Q: What does TASK give for a neutral Ag vacancy in MgAgCl3 in P21/m (40-atom cell) (remark: doubtful)?
A: The net spin moment of the cell is 0.999 μB.

Task: estimate the PBEsol result for Lu2ScCuO6 in P-1.
Answer: hole mass (harmonic mean over directions) 1.235 m_e and energy of mixing from Lu3CuO6 and Sc3CuO6 in the P-1 structure -6.857 meV/atom

Task: estimate the HSE06 result for substitutional Cl on the F site (Cl(F)) in SrCuF4 in I4/mcm (1 of 16 replaced).
Answer: substitution energy 2.46 eV

Q: What does PBEsol+DMFT give for a neutral vacancy on the Mo sublattice (V(Mo)) in Ba2TiMoO6 in Fm-3m (40 atoms/cell)?
A: The largest lasting moment of a d shell in the paramagnet is 0.257 μB and the largest instantaneous moment of a d shell is 1.598 μB.